cluster of 4 Al atoms on TiN(111) where the next N layer is replaced in full by O, unreacted with the surface by PBEsol (remark: the same calculation in r2SCAN+rVV10 missed its lab check; a larger cell may hold a lower, longer shape; an idealized termination) → energy of the heaped or upright form less the flat-lying form -0.29 eV
In_3 cluster on the clean α-Al$_{2}$O$_{3}$(0001) surface, unreacted with the surface by PBEsol (remark: the same calculation in r2SCAN+rVV10 missed its lab check; the heaped form may be barely stable, or a saddle; the flat form isn't level) → energy of the heaped or upright form less the flat-lying form 0.80 eV
Ni_3 cluster adsorbed on the α-cristobalite SiO$_{2}$(101) surface at a coverage of 4.9 single silanols/nm², unreacted with the surface by PBEsol (remark: the same calculation in r2SCAN+rVV10 missed its lab check; rests on an intact structure that is metastable against reacting with the surface; the flat form isn't level) → energy of the heaped or upright form less the flat-lying form 0.06 eV
Cu_5 cluster on monolayer MoS$_{2}$, unreacted with the surface by r2SCAN+rVV10 (remark: this method missed its lab check) → energy of the heaped or upright form less the flat-lying form -0.02 eV
Co_2 cluster on monolayer WSe$_{2}$, unreacted with the surface by rev-vdW-DF2 (remark: the same calculation in r2SCAN+rVV10 missed its lab check; an atom lies within the surface; rests on an intact structure that is metastable against reacting with the surface; the flat form isn't level) → energy of the heaped or upright form less the flat-lying form 0.69 eV
cluster of 6 Sb atoms on Si(111) terminated by a single H on each top Si atom, unreacted with the surface by rev-vdW-DF2 (remark: the same calculation in r2SCAN+rVV10 missed its lab check; rests on an intact structure that is metastable against reacting with the surface; the flat form isn't level) → energy of the heaped or upright form less the flat-lying form -1.74 eV
Cu(100)-supported Pd6 cluster, unreacted with the surface by r2SCAN+rVV10 (remark: this method missed its lab check; a larger cell may hold a lower, longer shape) → energy of the heaped or upright form less the flat-lying form 1.14 eV